PtAl2 (space group Fm-3m), fluorite-type structure, in tension along [221], other stresses relaxed
functional: DFT (r2SCAN)
transverse strain along [1$\bar{1}$0] at 1% tensile strain: -0.3 %
transverse strain along [1$\bar{1}$0] at 2.5% tensile strain: -0.7 %
transverse strain along [1$\bar{1}$0] at 5% tensile strain: -1.2 %
transverse strain along [1$\bar{1}$0] at 7.5% tensile strain: -1.7 %
transverse strain along [1$\bar{1}$0] at 10% tensile strain: -1.6 %

Al3Sc (space group Pm-3m), L12 structure, under a constant hydrostatic pressure of 4 GPa, in tension along [111], other stresses relaxed, stress and strain counted from the hydrostatic state
functional: DFT (r2SCAN)
remark: past the first instability in r2SCAN
transverse strain ε$_{⊥}$ orthogonal to [1$\bar{1}$0] and the load under an applied tensile strain of 17.5%: -1.6 %
transverse strain ε$_{⊥}$ orthogonal to [1$\bar{1}$0] and the load under an applied tensile strain of 20%: -1.7 %
transverse strain ε$_{⊥}$ orthogonal to [1$\bar{1}$0] and the load under an applied tensile strain of 22.5%: -1.8 %
transverse strain ε$_{⊥}$ orthogonal to [1$\bar{1}$0] and the load under an applied tensile strain of 25%: -2.0 %
transverse strain ε$_{⊥}$ orthogonal to [1$\bar{1}$0] and the load under an applied tensile strain of 27.5%: -2.0 %
transverse strain ε$_{⊥}$ orthogonal to [1$\bar{1}$0] and the load under an applied tensile strain of 30%: -2.0 %

ruthenium (space group P6$_{3}$/mmc), ordered alloy with Cu on 1 of 16 Ru sites, P$\bar{6}$m2 Ru$_{15}$Cu cell, zero net charge, [0001] tensile loading, transverse and shear stresses relaxed
functional: DFT (r2SCAN)
remark: run without spin, though a magnetic state lies lower at the highest stress
transverse strain along [2$\bar{1}$$\bar{1}$0] at 12.5% tensile strain: -2.4 %
transverse strain along [2$\bar{1}$$\bar{1}$0] at 15% tensile strain: -2.9 %
transverse strain along [2$\bar{1}$$\bar{1}$0] at 17.5% tensile strain: -3.3 %

cobalt aluminide (space group Pm$\bar{3}$m), under uniaxial tension along [221], all other stress components relaxed
functional: DFT (r2SCAN)
remark: run without spin, though a magnetic state lies lower at the highest stress
transverse strain along [1$\bar{1}$0] at 1% tensile strain: -0.1 %
transverse strain along [1$\bar{1}$0] at 2.5% tensile strain: -0.3 %
transverse strain along [1$\bar{1}$0] at 5% tensile strain: -0.6 %
transverse strain along [1$\bar{1}$0] at 7.5% tensile strain: -0.8 %
transverse strain along [1$\bar{1}$0] at 10% tensile strain: -1.1 %
transverse strain along [1$\bar{1}$0] at 12.5% tensile strain: -1.3 %

tungsten carbide (space group P$\bar{6}$m2), WC structure, uniaxial tensile stress along [2$\bar{1}$$\bar{1}$0] superimposed on a constant 2 GPa hydrostatic tension, stress and strain measured from the hydrostatically prestressed state
functional: DFT (r2SCAN)
transverse strain along [0001] at 1% tensile strain: -0.1 %
transverse strain along [0001] at 2.5% tensile strain: -0.3 %
transverse strain along [0001] at 5% tensile strain: -0.6 %
transverse strain along [0001] at 7.5% tensile strain: -0.9 %
transverse strain along [0001] at 10% tensile strain: -1.1 %
transverse strain along [0001] at 12.5% tensile strain: -1.4 %

titanium aluminide (space group P4/mmm), L1_0 structure under a constant hydrostatic tension of 2 GPa, uniaxial tension along [001] with the other stresses relaxed, stress and strain measured from the hydrostatic state
functional: DFT (r2SCAN)
transverse strain along [100] at 1% tensile strain: -0.3 %
transverse strain along [100] at 2.5% tensile strain: -0.7 %

cobalt (space group Fm$\bar{3}$m), under uniaxial tension along [110], all other stress components relaxed
functional: DFT-PBEsol
transverse strain ε$_{⊥}$ orthogonal to [001] and the load under an applied tensile strain of 1%: 0.0 %
transverse strain ε$_{⊥}$ orthogonal to [001] and the load under an applied tensile strain of 2.5%: 0.1 %
transverse strain ε$_{⊥}$ orthogonal to [001] and the load under an applied tensile strain of 5%: 0.5 %

ZnO (space group P63mc), wurtzite structure, in compression along [2-1-10], other stresses relaxed
functional: DFT (r2SCAN)
remark: past the first instability in r2SCAN
strain perpendicular to both the compression axis and [0001] at 14% axial shortening: 5.6 %
strain perpendicular to both the compression axis and [0001] at 16% axial shortening: 6.2 %
strain perpendicular to both the compression axis and [0001] at 18% axial shortening: 6.9 %
strain perpendicular to both the compression axis and [0001] at 20% axial shortening: 7.6 %
strain perpendicular to both the compression axis and [0001] at 22% axial shortening: 8.1 %
strain perpendicular to both the compression axis and [0001] at 24% axial shortening: 8.6 %